First-principles data

compound & symmetry & functional & enthalpy of formation [eV per atom] & lab value \\
\hline
MoN & Pm-3m & r2SCAN & -0.44 & MoN (phase not stated): formation enthalpy = -70 kJ/mol \\
NbNiB2 & Pnma & r2SCAN & -0.66 & - \\
CsAl(OH)4 & P4/n & PBE & -1.65 & - \\
rocksalt EuTe & Fm-3m & r²SCAN+D3 & -1.98 & formation enthalpy = -389.9 kJ/mol \\
BaSb2O6 & P6_3/mcm & r2SCAN & -2.07 & - \\
KNi2AlO6 & P6_3/mcm & r²SCAN+rVV10 & -1.77 & - \\
KSrCrF6 & I-4 & r²SCAN+U & -3.45 & - \\
CsLiCd5O6 & Cm & r2SCAN & -1.27 & - \\